[DFT (LDA)] Sb2Se2Te, Si substituting for Sb (next to 6 Se) in a sheet, under -1.6% of biaxial strain in its plane, 7.14% Si (remark: doubtful): work function = 5.1 eV